With r²SCAN, we obtain for IrY$_{3}$ (Cmcm, no. 63) a lattice parameter a of 3.897 Å, a unit-cell parameter b of 12.23 Å, a unit-cell edge length c of 9.129 Å, a volumetric mass density of 7.006 g cm⁻³, a ⟨d$_{NN}$⟩ of 2.871 Å and a shortest Y nearest-neighbour distance of 2.835 Å. As measured, WSe2 (P63/mmc) at ambient pressure has a density of 9.32 g/cm³. Calculations on tungsten(IV) selenide (P$\bar{6}$m2, no. 187) (at 2 GPa) with HSE06+D3 yield a lattice parameter a of 3.243 Å, a unit-cell edge length c of 6.917 Å, a volumetric mass density of 9.007 g cm⁻³, a ⟨d$_{NN}$⟩ of 2.507 Å, a shortest Se nearest-neighbour distance of 2.507 Å and a longest Se bond length in the first coordination shell of 2.507 Å. Calculations on Ir$_{6}$CrTa (P4/mmm, no. 123) with r²SCAN yield a lattice parameter a of 5.469 Å, a unit-cell edge length c of 3.857 Å, a volumetric mass density of 19.95 g cm⁻³ and a ⟨d$_{NN}$⟩ of 2.705 Å. With HSE06, we obtain for CsHI$_{2}$ (I4/mcm, no. 140) a lattice parameter a of 8.428 Å, a unit-cell edge length c of 9.935 Å, a volumetric mass density of 3.649 g cm⁻³, a ⟨d$_{NN}$⟩ of 2.437 Å, a shortest I nearest-neighbour distance of 1.908 Å and a longest I bond length in the first coordination shell of 1.908 Å. Calculations on BaSrTiRuO6 (F-43m) (+3% uniaxial strain along [111]) with r²SCAN yield a lattice parameter a of 7.956 Å, a volumetric mass density of 6.203 g cm⁻³, a ⟨d$_{NN}$⟩ of 2.140 Å, a shortest Ti nearest-neighbour distance of 1.978 Å, a longest Ti bond length in the first coordination shell of 1.978 Å and a mean transverse strain ε$_{trans}$ of -0.768 %. When N2O5 (P63/mmc) is measured, a = 5.41, c = 6.57 Å (213 K) and the density is 2 g/cm³ (hexagonal, 291 K). With HSE06+D3, we obtain for nitronium nitrate (nitrogen(V) oxide) (P6$_{3}$/mmc, no. 194) a lattice parameter a of 5.452 Å, a unit-cell edge length c of 6.522 Å, a volumetric mass density of 2.136 g cm⁻³ and a ⟨d$_{NN}$⟩ of 1.195 Å. Calculations on In$_{3}$Ni$_{2}$Mn (P4/mmm, no. 123) (at 3 GPa) with PBEsol yield a lattice parameter a of 3.036 Å, a unit-cell edge length c of 9.838 Å, a volumetric mass density of 9.462 g cm⁻³, a ⟨d$_{NN}$⟩ of 2.683 Å, a shortest In nearest-neighbour distance of 2.660 Å and a longest In bond length in the first coordination shell of 3.155 Å. Experiment gives MoP (P-6m2) a = 3.23 Å (hP2) and a density of 7.34 g/cm³. With r²SCAN, we obtain for hexagonal molybdenum monophosphide a lattice parameter a of 3.235 Å, a unit-cell edge length c of 3.181 Å, a volumetric mass density of 7.310 g cm⁻³, a ⟨d$_{NN}$⟩ of 2.453 Å, a shortest Mo nearest-neighbour distance of 2.453 Å and a longest Mo bond length in the first coordination shell of 2.453 Å.